the midpoint of the slip by 1/6[11-2] on (111) in a random fcc Cu0.917Ti0.083 alloy, without segregation by r2SCAN (remark: not checked against measurements; a lower, probably false magnetic state was set aside; this method probably overstates the magnetism) → generalized stacking fault energy 157 mJ/m²
disordered hcp Ru₀.₉₁₇Pt₀.₀₈₃ solid solution sheared by half of 1/3[11̄00] across (0001), solute atoms not allowed to segregate by PBEsol on r2SCAN geometries (remark: not checked against measurements) → generalized stacking fault energy 919 mJ/m²
the midpoint of the slip by 1/6[11-2] on (111) in a random fcc Al0.917Li0.083 alloy, without segregation by PBEsol on r2SCAN geometries (remark: not checked against measurements) → generalized stacking fault energy 160 mJ/m²
disordered hcp Ti₀.₉₁₇Al₀.₀₈₃ solid solution sheared by half of 1/3[11̄00] across (0001), solute atoms not allowed to segregate by RPBE on r2SCAN geometries (remark: not checked against measurements) → generalized stacking fault energy 285 mJ/m²
disordered hcp Ru₀.₈₃₃Pt₀.₁₆₇ solid solution sheared by half of 1/3[11̄00] across (0001), solute atoms not allowed to segregate by r2SCAN (remark: not checked against measurements) → generalized stacking fault energy 774 mJ/m²
midpoint of the γ-line for 1/6[112̄] slip on (111) in a disordered fcc Cu₀.₉₁₇Ag₀.₀₈₃ solid solution, solute atoms not allowed to segregate by PBEsol on r2SCAN geometries (remark: not checked against measurements) → generalized stacking fault energy 167 mJ/m²
the midpoint of the slip by 1/6[11-2] on (111) in a random fcc Al0.917Ga0.083 alloy, without segregation by r2SCAN (remark: not checked against measurements) → generalized stacking fault energy 186 mJ/m²
halfway point of the 1/2[11̄1](110) slip path in a random bcc W₀.₇₅V₀.₂₅ alloy, solute atoms not allowed to segregate by PBEsol on r2SCAN geometries (remark: not checked against measurements) → generalized stacking fault energy 1806 mJ/m²
disordered hcp Ru₀.₇₅Re₀.₂₅ solid solution sheared by half of 1/3[11̄00] across (0001), solute atoms not allowed to segregate by r2SCAN (remark: not checked against measurements) → generalized stacking fault energy 982 mJ/m²
Al (space group Fm-3m), midpoint of the slip by 1/6[11-2] on (111), in a short supercell by RPBE on r2SCAN geometries (remark: not checked against measurements) → generalized stacking fault energy 147 mJ/m²
midpoint of the γ-line for 1/6[112̄] slip on (111) in a disordered fcc Al₀.₉₁₇Si₀.₀₈₃ solid solution, solute atoms not allowed to segregate by PBEsol on r2SCAN geometries (remark: not checked against measurements) → generalized stacking fault energy 134 mJ/m²
halfway point of the 1/2[11̄1](110) slip path in a random bcc Mo₀.₇₅Nb₀.₂₅ alloy, solute atoms not allowed to segregate by RPBE on r2SCAN geometries (remark: not checked against measurements) → generalized stacking fault energy 1415 mJ/m²
the midpoint of the slip by 1/2[1-11] on (110) in a random bcc W0.25Mo0.75 alloy, without segregation by r2SCAN (remark: not checked against measurements) → generalized stacking fault energy 1661 mJ/m²
the midpoint of the slip by 1/3[1-100] on (0001) in a random hcp Ru0.917Ti0.083 alloy, without segregation by RPBE on r2SCAN geometries (remark: not checked against measurements) → generalized stacking fault energy 745 mJ/m²
halfway point of the 1/2[11̄1](110) slip path in a random bcc Mo₀.₉₁₇Nb₀.₀₈₃ alloy, solute atoms not allowed to segregate by r2SCAN (remark: not checked against measurements) → generalized stacking fault energy 1599 mJ/m²
disordered hcp Ru₀.₈₃₃Rh₀.₁₆₇ solid solution sheared by half of 1/3[11̄00] across (0001), solute atoms not allowed to segregate by RPBE on r2SCAN geometries (remark: not checked against measurements) → generalized stacking fault energy 790 mJ/m²
midpoint of the γ-line for 1/6[112̄] slip on (111) in a disordered fcc Cu₀.₈₃₃Al₀.₁₆₇ solid solution, solute atoms not allowed to segregate by r2SCAN (remark: not checked against measurements) → generalized stacking fault energy 146 mJ/m²
midpoint of the γ-line for 1/6[112̄] slip on (111) in a disordered fcc Cu₀.₉₁₇Mg₀.₀₈₃ solid solution, solute atoms not allowed to segregate by RPBE on r2SCAN geometries (remark: not checked against measurements) → generalized stacking fault energy 124 mJ/m²
midpoint of the γ-line for 1/6[112̄] slip on (111) in a disordered fcc Cu₀.₉₁₇Pt₀.₀₈₃ solid solution, solute atoms not allowed to segregate by PBEsol on r2SCAN geometries (remark: not checked against measurements) → generalized stacking fault energy 191 mJ/m²
the midpoint of the slip by 1/3[1-100] on (0001) in a random hcp Ru0.833Ir0.167 alloy, without segregation by RPBE on r2SCAN geometries (remark: not checked against measurements) → generalized stacking fault energy 867 mJ/m²
midpoint of the γ-line for 1/6[112̄] slip on (111) in a disordered fcc Al₀.₆₆₇Zn₀.₃₃₃ solid solution, solute atoms not allowed to segregate by RPBE on r2SCAN geometries (remark: not checked against measurements) → generalized stacking fault energy 133 mJ/m²
midpoint of the γ-line for 1/6[112̄] slip on (111) in a disordered fcc Ag₀.₈₃₃Al₀.₁₆₇ solid solution, solute atoms not allowed to segregate by r2SCAN (remark: not checked against measurements) → generalized stacking fault energy 93.8 mJ/m²
midpoint of the γ-line for 1/6[112̄] slip on (111) in a disordered fcc Cu₀.₈₃₃Zn₀.₁₆₇ solid solution, solute atoms not allowed to segregate by PBEsol on r2SCAN geometries (remark: not checked against measurements) → generalized stacking fault energy 156 mJ/m²
halfway point of the 1/2[11̄1](110) slip path in a random bcc Mo₀.₅Ta₀.₅ alloy, solute atoms not allowed to segregate by PBEsol on r2SCAN geometries (remark: not checked against measurements) → generalized stacking fault energy 1329 mJ/m²